Calculated properties

At the PBEsol + Boltzmann transport with a constant mean free path level, Sc2Ir5SiB2 (space group P4/mbm) (cell and coordinates from the r²SCAN meta-GGA) (remark: not checked against measurements) shows a transverse orbital magnetoresistance Δρ/ρ (averaged over three axes, with field times mean free path at 100 T nm) of 1.7 %, a transverse orbital magnetoresistance Δρ/ρ (averaged over three axes, with field times mean free path at 1000 T nm) of 41 %, a longitudinal orbital magnetoresistance Δρ/ρ (averaged over three axes, with field times mean free path at 100 T nm) of 1.1 % and a longitudinal orbital magnetoresistance Δρ/ρ (averaged over three axes, with field times mean free path at 1000 T nm) of 27 %.
According to HSE06 + Boltzmann transport with a constant mean free path, LaPdP (space group P6_3/mmc) (cell and coordinates from the r²SCAN meta-GGA) (remark: not checked against measurements) has a transverse orbital magnetoresistance Δρ/ρ (averaged over three axes, with field times mean free path at 100 T nm) of 1.2 %, a transverse orbital magnetoresistance Δρ/ρ (averaged over three axes, with field times mean free path at 1000 T nm) of 92 %, a longitudinal orbital magnetoresistance Δρ/ρ (averaged over three axes, with field times mean free path at 100 T nm) of 0.031 % and a longitudinal orbital magnetoresistance Δρ/ρ (averaged over three axes, with field times mean free path at 1000 T nm) of 0.91 %.